tetragonal GaGe2Sb (I-42d), Ga_{Ge}^× center, 32-atom cell, from the pure elements by DFT (PBEsol) -> energy of formation 0.03 eV
monoclinic In3GaP2Sb2 (Pm), V_{In}^× center (site 1 of 3), 32-atom cell, from the pure elements by r2SCAN meta-GGA -> energy of formation 1.86 eV
Ag4Cu (C2/m), neutral N interstitial, 30-atom cell, Cu-rich by r2SCAN+D4 -> energy of formation 2.22 eV
orthorhombic InGa5AlP7 (Imm2), V_{Ga}^× center (site 3 of 5), 28-atom cell, from the pure elements by PET-OMAD-S (machine-learned potential) -> energy of formation 4.10 eV
triclinic Sn6Sb2TeSe3 (P-1), Sb_{i}^× center, 36-atom cell, from the pure elements by DFT (PBEsol) (remark: doubtful) -> energy of formation 1.14 eV
Li4RuH6 (R-3c), neutral O interstitial, 44-atom cell, from the pure elements by rev-vdW-DF2 (remark: doubtful: it includes the strain energy of another functional's geometry) -> energy of formation -2.63 eV
Rb2PdH6 (Fm-3m), neutral H interstitial, 36-atom cell, from the pure elements by MACE-MPA-0+D3(BJ) (machine-learned potential) -> energy of formation 0.24 eV
orthorhombic MgB2C2 (Pnnm), V_{B}^× center, 60-atom cell, from the pure elements by HSE06 hybrid DFT -> energy of formation 5.32 eV
rhombohedral In7PAs4Sb2 (R3m), V_{In}^× center (site 7 of 7), 42-atom cell, from the pure elements by r2SCAN meta-GGA -> energy of formation 4.22 eV
Cs3CdH5 (I4/mcm), neutral H vacancy (6-fold site), 36-atom cell, from the pure elements by DFT (PBEsol) -> energy of formation 0.91 eV
orthorhombic ZrNbSb (Pnma), V_{Sb}^× center, 24-atom cell, from the pure elements by DFT (PBEsol) -> energy of formation 4.04 eV
monoclinic Hf3Pd2Al7 (C2/m), Pd_{Hf}^× center (20-fold site), 36-atom cell, from the pure elements by r2SCAN meta-GGA -> energy of formation 1.91 eV
orthorhombic ZrTa2C3 (Immm), B_{i}^× center, 30-atom cell, from the pure elements by r2SCAN meta-GGA -> energy of formation 3.35 eV
tetragonal HfPt6Ag (P4/mmm), V_{Pt}^× center (next to 4 Ag and 8 Pt), 32-atom cell, from the pure elements by optPBE-vdW (remark: doubtful: it includes the strain energy of another functional's geometry) -> energy of formation 1.22 eV
Y2Au2Si3 (P21/m), neutral Au-on-Si antisite (3-fold site), 28-atom cell, from the pure elements by HSE06 hybrid DFT (remark: doubtful: it includes the strain energy of another functional's geometry) -> energy of formation -0.37 eV
monoclinic Ga5AlAs2Sb4 (Cm), V_{As}^× center (next to 4 Ga), 36-atom cell, from the pure elements by SevenNet-l3i5 (machine-learned potential) (remark: doubtful: a label or description may not fit the structure that was computed) -> energy of formation 2.04 eV
Ni4Ag3In3 (P-3m1), neutral Ag vacancy (11-fold site), 30-atom cell, from the pure elements by DFT (PBEsol) -> energy of formation 1.17 eV
VCuGa2 (P4/mmm), neutral V-on-Ga antisite, 32-atom cell, from the pure elements by HSE06 hybrid DFT (remark: doubtful: it includes the strain energy of another functional's geometry) -> energy of formation 0.57 eV
rhombohedral Ga4BAs3Sb2 (R3m), H_{i}^× center, 40-atom cell, from the pure elements by r2SCAN meta-GGA -> energy of formation 0.68 eV
tetragonal Pt3Cu2Al3 (P4mm), Al_{Cu}^× center (next to 8 Al and 4 Pt), 32-atom cell, from the pure elements by HSE06 hybrid DFT (remark: doubtful: it includes the strain energy of another functional's geometry) -> energy of formation -0.66 eV
tetragonal SrMg5 (P4/mmm), V_{Sr}^× center, 54-atom cell, Mg-rich by r2SCAN meta-GGA -> energy of formation 1.29 eV
rhombohedral SrCo6S8 (R-3), V_{Co}^× center, 30-atom cell, from the pure elements by HSE06 hybrid DFT (remark: doubtful: it includes the strain energy of another functional's geometry) -> energy of formation 0.79 eV
cubic cadmium peroxide (Pa-3), V_{O}^× center, 24-atom cell, Cd-rich by PET-OMat-S+D3(BJ) (machine-learned potential) -> energy of formation -0.32 eV
trigonal Ta2Nb4C3N3 (P-3m1), V_{Nb}^× center (site 1 of 2), 48-atom cell, from the pure elements by SG4 (remark: doubtful: it includes the strain energy of another functional's geometry) -> energy of formation 3.35 eV
orthorhombic Y3GeC (Cmcm), N_{i}^× center, 30-atom cell, from the pure elements by DFT (PBEsol) -> energy of formation -2.20 eV
ScCo2NiC (P4/mmm), neutral Co-on-Ni antisite, 30-atom cell, from the pure elements by DFT-LDA (remark: doubtful: it includes the strain energy of another functional's geometry) -> energy of formation -0.10 eV
triclinic CaPb3Zr4O12 (P1), V_{Zr}^× center (site 3 of 4), 40-atom cell, from the pure elements by DFT-LDA (remark: doubtful: it includes the strain energy of another functional's geometry) -> energy of formation 12.68 eV
Sr2Pt4Si3 (C2), neutral Sr-on-Pt antisite (4-fold site), 36-atom cell, from the pure elements by SevenNet-l3i5 (machine-learned potential) -> energy of formation 2.19 eV
monoclinic In4Ga4As7Sb (Pm), V_{In}^× center (site 4 of 4), 32-atom cell, from the pure elements by DFT (PBEsol) (remark: doubtful) -> energy of formation 2.80 eV
tetragonal La2Ni2GeSi (P4mm), V_{Ni}^× center, 24-atom cell, from the pure elements by PET-OMat-S (machine-learned potential) -> energy of formation 1.17 eV
SrFeRhAs2 (I-4m2), neutral As-on-Fe antisite, 25-atom cell, from the pure elements by PET-OMat-S (machine-learned potential) -> energy of formation 1.27 eV
tetragonal K2Li2SeTe (P4mm), V_{Se}^× center, 48-atom cell, from the pure elements by r2SCAN+D4+SOC (remark: doubtful: it includes the strain energy of another functional's geometry) -> energy of formation 4.98 eV